Computed values

FrPbF5 in Imma, no. 74 | r²SCAN | Eg (r2SCAN, no SOC): 3.59 eV
Tl5Te2At in I4/mcm, no. 140 | r2SCAN+rVV10 | mean Bader atomic volume of thallium: 31.1 Å^3 | mean Bader atomic volume of tellurium: 39.2 Å^3 | mean Bader atomic volume of astatine: 45.0 Å^3